* B2Ge2H12N2 (P2_1/c, no. 14): optB86b-vdW computed energy band gap 3.95 eV
* Sc2FeZn4Ge2 (I4/mmm), on the lattice of Sc2FeAl4Ge2: HISS computed energy band gap 0.00 eV
* ordered GaTe0.5Se0.5, two-dimensional structure: HSE computed energy band gap 2.08 eV
* post-aragonite BaCO3: LAK computed energy band gap 5.28 eV
* ordered Sn0.75Ge0.25Te (Pmmm, no. 47): GGA-PBEsol computed energy band gap 0.00 eV
* Sn5Pb2Si3 (Imm2), +0.5% biaxial strain in the (001) plane: GGA-PBEsol computed energy band gap 0.00 eV
* ordered Mg0.25Zn0.75Se0.75Te0.25 (R3m, no. 160): HSE computed energy band gap 1.67 eV
* ordered K0.5Na0.5TaO3 (Amm2, no. 38), ε_biax = +3% in the (100) plane: HSE06@PBE computed energy band gap 4.36 eV
* ordered NbCoSi0.5Ge0.5 (P-4m2, no. 115), ε = +2.4% along [001], all other strain components zero: HSE computed energy band gap 1.61 eV
* Sr3Lu2O5Te (P4/mmm), on the lattice of Sr3Sc2O5Te: HSE computed energy band gap 3.07 eV
* AgLi2NaRb4Te4 (I-42m, no. 121): TPSSh computed energy band gap 2.53 eV
* GaB5N4P2 (P-6m2): MS-B86bl computed energy band gap 0.32 eV
* SSn (P2_1/m, no. 11), ε_biax = -1% in the (001) plane: rSCAN computed energy band gap 0.21 eV; vs experiment: unstrained SSn (Pnma): band gap = 1.08 eV (300 K, optical absorption)
* tetragonal BaTiO3 (P4mm), +2.4% uniaxial strain along [110]: GW (G0W0@PBE) computed energy band gap 3.21 eV; vs experiment: BaTiO3 (P4mm): band gap = 3.3 eV (n-type)
* BrCl3GaNa (Cm, no. 8), Cm ordering, 44% unlike pairs: HSE computed energy band gap 5.21 eV
* In2O7Si2 (P2_1/m, no. 11): r²SCAN+D4 computed energy band gap 3.03 eV
* ordered SrTe0.75S0.25 (Pm-3m, no. 221): LDA computed energy band gap 1.79 eV
* Sb2SeSr4 (I4/mmm, no. 139): AM05 computed energy band gap 0.60 eV
* MgPb3S3Se (R3m, no. 160), ε_biax = +1.5% in the (0001) plane: TASK computed energy band gap 1.50 eV
* RbLiH2Br2Cl2 (C2), +2.4% uniaxial strain along [010]: LDA computed energy band gap 4.36 eV
* MnRh2S4 (Fd-3m, no. 227): AM05+SOC computed energy band gap 0.51 eV
* CuFePb (P4/nmm, no. 129), constrained to the CuFeSb lattice: HSE computed energy band gap 0.00 eV
* Ti3MoAl2 (P4/mmm): HSE computed energy band gap 0.00 eV
* CsI3Pb (Cmcm, no. 63), +1.6% (001) biaxial strain, out-of-plane dimension fixed: HSE computed energy band gap 3.08 eV
* Pd6SiC2 (P-6): HSE computed energy band gap 0.00 eV
* NdAlSi2 (P-3m1), +0.8% biaxial strain in the (0001) plane: HSE computed energy band gap 0.00 eV
* ordered AuBSTe0.5Se0.5 (C2, no. 5): HSE computed energy band gap 1.04 eV
* Ag2HfO6S (Fm-3m, no. 225): WC computed energy band gap 1.87 eV
* CaGeIn2 (Fm-3m, no. 225): HSEsol computed energy band gap 0.00 eV
* HfMn3Ta2 (I4/mmm, no. 139), I4/mmm ordering, 67% unlike pairs: r²SCAN computed energy band gap 0.00 eV
* Zr3W3C5 (Cm), +1% biaxial strain in the (001) plane: rev-vdW-DF2 computed energy band gap 0.00 eV
* Sc4Mn4PbSi3 (I4mm), spins alternating (101) planes: optB88-vdW computed energy band gap 0.00 eV